r2SCAN with semicore states predicts that an In atom (bonded to 5 O at 2.08 to 2.31 Å) in amorphous InGaZnO4 of low density (4.75 g/cm³) (defect-free, quenched sample 1) (remark: such values missed their lab check, which had only other elements; a learned potential made the glass) has a ¹¹⁵In quadrupolar coupling constant C_Q of -209 MHz.